Rb5Te3 (I4/m); r2SCAN+rVV10; mean electron mass 0.32 m_e
NbTl2RbBr8 (#10); r2SCAN+rVV10; mean electron mass 2.10 m_e
beta-Mg3As2 (P-3m1); DFT (r2SCAN); mean electron mass 0.31 m_e
Na2BO2(OH) (Pnma); DFT (r2SCAN); mean electron mass 0.52 m_e